First-principles data

Task: estimate the ωB97X-D3(BJ) result for gaseous Ru(Me-amd) (name: (N,N'-dimethylacetamidinato)ruthenium) (remark: a ground state's spin is unsure).
Answer: minimum Ru–N distance between central atom and ligand 2.144 angstrom, maximum Ru–N distance (central atom to ligand) 2.153 angstrom and N-Ru-N bond angle 62 deg